DFT results

## hexagonal SmCuPb (#186), conduction electrons
r2SCAN + spin-orbit coupling results
remark: The undoped crystal's own electrons and holes change the coefficient by 10 μV/K or more up to 10²¹ per cm³ at 300 K, up to 10²¹ at 600 K and up to 10²¹ at 900 K, and the second set's often at heavier doping and lower temperature too. Those values hang on the overlap, and on giving electrons and holes the same relaxation time. r2SCAN can close a real gap. In the DFT code and without spin-orbit coupling, HSE06 gives these bands no gap
highest power factor normalised by the relaxation time at 300 K: 3.6 ×10¹⁰ W/(m K² s)
highest power factor normalised by the relaxation time at 600 K: 12 ×10¹⁰ W/(m K² s)
highest power factor normalised by the relaxation time at 900 K: 19 ×10¹⁰ W/(m K² s)

## rhombohedral Ba₄PdO₆ (#167)
r2SCAN + spin-orbit coupling results
undoped Seebeck coefficient α at 900 K (scattering rate ∝ DOS): 853 uV/K